Calculated properties

crystal & symmetry & case & functional & remark & result \\
\hline
FeCl$_2$ & - & sheet, using the FeBr$_2$ cell parameters & HSE03 & - & magnetic moment 1.33 Bohr magnetons per atom \\
rhombohedral GeBiSbS$_4$ & R3m, No. 160 & - & rVV10 & doubtful: the gap is so narrow that the bands may be inverted & electron effective mass m* 1.32 m_0 \\